rev-vdW-DF2 gives the band of the O-H stretch of weakly hydrogen-bonded OH bonded to Si (the higher in wavenumber of 2 such; 2 modes per cell) at the reacting site before the step O-H* + RuCp2 → O-Ru(C5H5)* + CpH on α-cristobalite SiO2(101) with a single-silanol density of 4.9 nm⁻² (1.6 nm² cell) (remark: not checked against measurements) an I_IR per cell (E ⊥ surface) of 6.0 km/mol.
rev-vdW-DF2 gives the band of the Si-H stretch of SiH2 bonded to C and Ge (2 modes per cell) at the reacting site after the step SiH3CH3(g) → SiH2CH3* + H* (at two bonded surface atoms (bare Ge and bare Ge)) on Si(110) with adsorbed H covering the rest of the surface (1.3 nm² cell) (remark: not checked against measurements; the product may have lower forms) an I_IR per cell (E ⊥ surface) of 4.0 km/mol.
DFT (PBEsol) gives the band of the Si-N stretch of NH2 bonded to Hf and Si (the higher in wavenumber of 2 such; one mode per cell) at the reacting site before the step N-HfCl2(NH2)* + NH3 → N-HfCl(NH2)2* + HCl (earlier: HfCl4 binds at N-H and loses Cl as HCl, then NH3 replaces the grafted group's Cl with NH2, releasing HCl) on β-Si3N4(0001) with 6.0 NH2 and 6.0 NH per nm² (1.5 nm² cell) (remark: not checked against measurements; rough, from few k-points) an IR intensity per cell summed over both in-plane directions of 46 km/mol.